germania (GeO₂) (space group I-4m2, tetragonal)
functional: PBE
formation energy per atom: -1.6 eV/atom
experimental value: GeO2 (hexagonal, P3121): formation enthalpy -551 kJ/mol (298 K)